Computed values

Q: What does HISS give for Se on O's site in monoclinic HfO2 in P21/c (on the O site with 4 Hf neighbours at a mean 2.20 Å, net spin 0 μB at charge +4 and 1 μB at charge +3, in a metastable form at charge +3) (remark: it has rearranged away from the named sites; one charge is never the lowest (negative U); an unsure charge correction; the host also self-traps holes; such values missed their lab check)?
A: The E<sub>em</sub> for hole capture at q = +3 (vertical, if radiative) is 0.84 eV and the E<sub>abs</sub> for hole photoemission to the valence band from q = +4 (vertical) is 5.38 eV.